{"compound": "Tl2ZnBr8", "space_group": "C2/m", "method": "r2SCAN+rVV10", "cell volume per atom [A^3/atom]": 32}
{"compound": "tetragonal La2Ni3RhSi4", "space_group": "No. 115", "method": "r²SCAN", "cell volume per atom [A^3/atom]": 16}